Q: What does r2SCAN give for Si_In at the inversion domain boundary with the IDB* structure on the (10-10) plane in indium(III) nitride in #186 (q = +1)?
A: The Q_Bader(Si), site nearest the fault plane is 3.10 e, the nearest-neighbour distance of Si at the site closest to the fault plane is 1.802 angstrom, the net atomic charge of Si from Bader analysis, far from the fault is 3.10 e and the Si nearest-neighbour distance far from the fault plane is 1.802 angstrom.

Q: What does HSE06-D3//r2SCAN+rVV10 give for iPrOH adsorbed on hydroxylated α-Al2O3(0001), with 15.3 bridging OH per nm² (coverage 0.73 per nm², intact) (remark: not checked against measurements)?
A: The adsorption energy (negative if bound) is -0.83 eV.